When Ra2RhNbO6 (space group Fm-3m) is calculated with r²SCAN, the V/N is 13.8 Å³/atom.
We ran r²SCAN on BaRh2Cu3 (space group Cmcm) and found that its V/N is 18.3 Å³/atom.
When Mg5Pd6Cu (space group Immm) is calculated with r²SCAN, the V/N is 15.2 Å³/atom.
We ran r2SCAN+rVV10 on SrAgVTe3 (space group P21/m) and found that its V/N is 27.4 Å³/atom.
We ran r²SCAN on LaIrPd (space group Imma) and found that its V/N is 19.3 Å³/atom.
We ran r2SCAN+rVV10 on KPbPaS4 (space group Imma) and found that its V/N is 30.9 Å³/atom.
When Ti4SiBi2 (space group I4/mcm) is calculated with r²SCAN, the V/N is 19.5 Å³/atom.
When Mg2TaPt3 (space group P4/mmm) is calculated with r²SCAN, the V/N is 15.7 Å³/atom.
When Sc4Ir3Ag (space group P4/mmm) is calculated with r²SCAN, the V/N is 17.4 Å³/atom.
When CsNiCr2O8 (space group P-1) is calculated with r2SCAN+U, the V/N is 15.8 Å³/atom.
When NaAgTc2O8 (space group P-3m1) is calculated with r²SCAN, the V/N is 16.7 Å³/atom.
We ran r²SCAN on Y6C3S2 (space group C2/m) and found that its V/N is 20.4 Å³/atom.